DFT results

| Compound | Case | Method | Remark | Result |
|---|---|---|---|---|
| free pair of neutral potassium and tantalum atoms | lowest electronic state found, positive if the Ta end is positive | scalar-relativistic r²SCAN | - | electric dipole moment μ(r = 0.7 Å) -1.32 D; electric dipole moment μ(r = 0.8 Å) 0.14 D; electric dipole moment μ(r = 0.9 Å) 0.84 D; electric dipole moment μ(r = 1 Å) -0.86 D; electric dipole moment μ(r = 1.1 Å) -0.14 D; electric dipole moment μ(r = 1.2 Å) 0.08 D |
| gaseous RhCl | name: rhodium monochloride | ωB97M-V//ωB97X-D3(BJ) | not checked against measurements | IP_vert 9.14 eV; adiabatic ionisation potential (AIP) 9.02 eV |